DFT results

harmonic transition-state theory on rev-vdW-DF2 run on reaction Ni(CH2CHCH2)(Cp)* → Ni(cyclo[CCHCHCHCH])(CH2CHCH2)* + H* on Al-terminated NiAl(100) (remark: this method missed its lab check on barriers) finished: log₁₀ of the forward rate constant k_f (s⁻¹) at 200 °C = 1.2, log₁₀ of the forward rate constant k_f (s⁻¹) at 300 °C = 3.3, log₁₀ of the forward rate constant k_f (s⁻¹) at 400 °C = 4.8, log10 of the reactive sticking probability at 300 °C = 0.0